Computed values

crystal  space group  case  method  remark  result
Ag5 Sc1 Y4  P4/mmm  -  r2SCAN+rVV10  -  DOS near EF (about ±0.2 eV) 0.595 states/eV per atom
Mn2 O6 Ti1  P3̄1m  (101̄0)-oriented surface, 16.5 Å slab  GAM  not the ground state  work function 5.72 eV
C3 Nb2 V2  R3m  manganese incorporated on the niobium sublattice (Mn_{Nb}) (6-fold site), 1/8 substitution  DFT-r2SCAN  -  DOS near EF (about ±0.4 eV) 0.525 states/eV per atom
dihafnium nitride (Hf₂N)  P3̄m1  -  DFT-PBEsol  -  computed Eg 0.00 eV
Fe1 H1 O2  P1  zinc incorporated on the iron sublattice (Zn_{Fe}) (site 2 of 2), 1/16 substitution  r2SCAN+rVV10  -  computed largest spacing between adjacent energy levels near the Fermi level 0.644 eV; computed energy separation between the highest filled and lowest empty states 0.644 eV
Sr2MgAu  P4/mmm  (110) surface, 8.1 Å film  r2SCAN+SOC  -  work function 2.54 eV
TiCo2Sn  P4/mmm  (110) surface, 6.5 Å film  DFT (LDA)  -  computed Eg 0.00 eV
Zr3Te  -  (110) film, about 10 Å thick, with Se for the outermost Te  DFT-HSE06  -  DOS near EF (about ±0.2 eV) 0.701 states/eV per atom
Fe4 Mn1 Ni5  P4/m  (1 1 0)-oriented surface, 3.9 Å slab  DFT-PBEsol  -  specific surface energy 2.89 J m⁻²
Cd7ZnSe8  Cm  Br substituting for Se (site 1 of 8), 1 in 16  DFT-r2SCAN  -  lattice parameter along the a axis 29.21 Å; lattice constant b 4.310 Å; c-axis length 7.522 Å; avg. dopant–NN distance (4 neighbors) 2.869 Å; change in average atomic volume 2.047 %
F4 In2 Pb1  -  neutral lead on the indium site (Pb_{In}) in a sheet, calculated in a cell of 28 atoms  r2SCAN+rVV10  doubtful  computed largest spacing between adjacent energy levels near the Fermi level 1.978 eV
L12 MnPd₃  -  -  DFT (LDA)  doubtful: it includes the strain energy of another functional's geometry  heat of formation -0.10 eV/atom
Cl6 In1 Ni1 Rb1  P312  (112̄0)-oriented surface, 12.7 Å slab  SOGGA  -  EA 5.53 eV
LaYGa2O6  R32  -  DFT-PBEsol  -  heat of formation -2.79 eV/atom
CaBi2O4  R-3m  sheet, 1 layer  DFT-HSE06  -  computed Eg 3.87 eV
Au2 F8 Sn1  P1̄  freestanding sheet, 1L nanosheet  r2SCAN+D3(BJ)  -  EA 7.23 eV
Ga3 In3 S2 Te4  Cm  freestanding sheet, 1L nanosheet  PET-MAD-S 1.6+D3(BJ) (machine-learned potential)  -  cleavage energy Ecl 0.26 J m⁻²
Ag2 Au1 Sr1  R3m  (112̄0)-oriented surface, 7.0 Å slab  DFT-r2SCAN  -  ⟨dNN⟩ 2.875 Å; extent of the slab's atomic coordinates along the surface normal 4.768 Å; closest atom–atom distance 2.764 Å
Au1 Cu1 Ni2 Sn4  P3̄m1  -  DFT-r2SCAN  -  lattice parameter along the a axis 4.070 Å; c-axis length 10.38 Å
P4 Pd2 Sr1  I4/mmm  (1 0 0)-oriented surface, 13.8 Å slab  PET-OMAD-S (machine-learned potential)  -  specific surface energy 0.66 J m⁻²
Al1 As6 In6 Sb1  R3m  phosphorus incorporated on the arsenic sublattice (P_{As}) (site 6 of 6), with 5.56% phosphorus  DFT-HSE06  -  computed energy separation between the highest filled and lowest empty states 0.070 eV
Ga2 In3 N5  I4̄m2  oxygen incorporated on the nitrogen sublattice (O_{N}) (next to 4 Ga), 1/25 substitution  AM05  doubtful: it includes the strain energy of another functional's geometry  ΔE_sub -1.86 eV
Ba2 O7 P1 V1  Cm  neutral oxygen vacancy (Vac_{O}) (site 3 of 5), calculated in a cell of 33 atoms  DD-RSH-CAM  -  computed largest spacing between adjacent energy levels near the Fermi level 5.245 eV; computed energy separation between the highest filled and lowest empty states 5.245 eV
cobalt phosphoselenide (CoPSe)  Pbca  (0 0 1)-oriented surface, 16.6 Å slab  WC  -  EA 4.50 eV